Computed values

Q: What does DFT (r2SCAN) give for an O atom (bonded to 1 In and 2 Zn; 3.77 Å from the defect) at an O vacancy holding two H (charge +2; as one H on metal and a hydroxyl; the missing O was bonded to 3 In; nearest metals In at 2.0 Å, In at 2.1 Å, In at 2.3 Å, Zn at 3.1 Å and In at 3.2 Å) in amorphous InGaZnO4 (remark: such values missed their lab check; a learned potential made the glass; the sign means little, as η is near 1)?
A: The quadrupole coupling C_Q of ¹⁷O is 5.55 MHz and the field-gradient asymmetry η is 0.93.